- β-Ga2O3 (C2/m), P substitutional on O (P_O), O site surrounded by 4 Ga atoms averaging 2.01 Å away, m_tot(q = +5) = 0 μB, m_tot(q = +4) = 1 μB: HSE06 hybrid DFT (remark: it has rearranged away from the named sites; the same atoms are lower as another defect; one charge is never the lowest (negative U); an unsure charge correction; such energies were too low in their lab check) vertical optical transition energy for electron ionization at q = +4 3.67 eV
- bixbyite In2O3, H–N complex (H_i–N_O), spin-polarized, total moment 1 μB at charge state +3 and 0 μB at charge state +2, not the lowest-energy structure but a metastable one at charge state +3: DD-r2SCAN (remark: it has rearranged away from the named sites; one charge is never the lowest (negative U); the pair isn't bound at some charges; the host also self-traps holes; such values missed their lab check) vertical excitation energy from the VBM to the defect level, initial charge state +3 2.53 eV
- rutile (TiO2), Pt substitutional on Ti (Pt_Ti), N↑ − N↓ equivalent to 0 μB at q = 0 and 1 μB at q = -1: r2SCAN meta-GGA (remark: depends on the cell's size; such energies were too low in their lab check) vertical optical transition energy for electron ionization at q = -1 0.70 eV
- corundum (Al2O3), vacancy–Y complex (V_O–Y_Al), N↑ − N↓ equivalent to 1 μB at q = -1 and 0 μB at q = -2: HISS (remark: the spin is unsure; a lower electronic state was found; such values missed their lab check) vertical optical transition energy for electron ionization at q = -2 2.12 eV, vertical photoluminescence energy for hole capture at charge -2 7.33 eV
- wurtzite AlN, C substitutional on Al (C_Al), N↑ − N↓ equivalent to 0 μB at q = +1 and 1 μB at q = 0: HSE06 hybrid DFT (remark: such energies were too low in their lab check) vertical optical transition energy for electron ionization at q = 0 3.12 eV, vertical photoluminescence energy for hole capture at charge 0 2.47 eV
- monoclinic HfO2 (P2_1/c), Sn–C complex (Sn_Hf–C_O), O site in a shell of 3 Hf, mean radius 2.08 Å, charge states +2 and +1 with net moments of 0 μB and 1 μB respectively, the +1 state being metastable: r2SCAN meta-GGA (remark: it has rearranged away from the named sites; one charge is never the lowest (negative U); such energies were too low in their lab check) vertical optical transition energy for electron ionization at q = +1 1.84 eV
- beta-Si3N4 (P63/m), interstitial H next to interstitial H, net spin 1 μB at charge -1 and 0 μB at charge -2, in a metastable form at charge -2: HSE06 hybrid DFT (remark: one charge is never the lowest (negative U); the pair isn't bound at some charges; such energies were too low in their lab check) vertical optical transition energy for electron ionization at q = -2 2.43 eV, vertical photoluminescence energy for hole capture at charge -2 3.34 eV
- diamond-cubic Ge (Fd-3m), N–Al complex (N_Ge–Al_Ge), N↑ − N↓ equivalent to 1 μB at q = -1 and 0 μB at q = -2: HISS (remark: one charge is never the lowest (negative U); such values missed their lab check) vertical optical transition energy for electron ionization at q = -2 0.71 eV, vertical photoluminescence energy for hole capture at charge -2 0.35 eV
- 4H-SiC (P6_3mc), F–C complex (F_C–C_Si), on h-site Si and k-site C, then h-site C and h-site Si after taking an electron, spin moment 1 μB for charge -2 and 0 μB for charge -3, metastable state at charge -3: HSE06 hybrid DFT (remark: one charge is never the lowest (negative U); such energies were too low in their lab check) vertical optical transition energy for electron ionization at q = -3 0.49 eV, vertical photoluminescence energy for hole capture at charge -3 2.65 eV
- diamond cubic Si (Fd-3m), Ir on Si's site, net spin 1 μB at charge 0 and 0 μB at charge -1: HSE06 hybrid DFT (remark: such energies were too low in their lab check) vertical optical transition energy for electron ionization at q = -1 0.35 eV, vertical photoluminescence energy for hole capture at charge -1 0.79 eV, vertical excitation energy from the VBM to the defect level, initial charge state 0 1.10 eV
- wurtzite ZnO, vacancy–Ag complex (V_Zn–Ag_Zn), N↑ − N↓ equivalent to 1 μB at q = -2 and 0 μB at q = -3: DD-r2SCAN (remark: the pair isn't bound at some charges; such values missed their lab check) vertical optical transition energy for electron ionization at q = -3 1.73 eV, vertical photoluminescence energy for hole capture at charge -3 1.62 eV
- α-quartz SiO2, P–B complex (P_Si–B_Si), spin-polarized, total moment 0 μB at charge state 0 and 1 μB at charge state -1, not the lowest-energy structure but a metastable one at charge state 0: DD-r2SCAN (remark: one charge is never the lowest (negative U); such values missed their lab check) vertical optical transition energy for electron ionization at q = -1 5.21 eV, vertical photoluminescence energy for hole capture at charge -1 5.37 eV
- monoclinic ZrO2, Sr substitutional on Zr (Sr_Zr), spin-polarized, total moment 2 μB at charge state +2 and 1 μB at charge state +1, not the lowest-energy structure but a metastable one at charge state +1: HSE06 hybrid DFT (remark: the same atoms are lower as another defect; the host also self-traps holes; such energies were too low in their lab check) vertical excitation energy from the VBM to the defect level, initial charge state +2 1.80 eV
- ordered Hf0.5Zr0.5O2 (Pc), Fe substitutional on Hf (Fe_Hf), N↑ − N↓ equivalent to 6 μB at q = 0 and 5 μB at q = -1: HISS (remark: the same atoms are lower as another defect; the spin is unsure; the host also self-traps holes; such values missed their lab check) vertical excitation energy from the VBM to the defect level, initial charge state 0 2.88 eV
- C (Fd-3m), Se on a lattice site (Se_C), spin-polarized, total moment 0 μB at charge state 0 and 1 μB at charge state -1, not the lowest-energy structure but a metastable one at charge state 0: HSE06 hybrid DFT (remark: such energies were too low in their lab check) vertical optical transition energy for electron ionization at q = -1 0.29 eV, vertical photoluminescence energy for hole capture at charge -1 5.00 eV